Within HSE06, a Sc3GeN(101) slab (P4/mbm) (3.5 Å thick layer) is found to have a calculated smallest direct gap of 0.440 eV.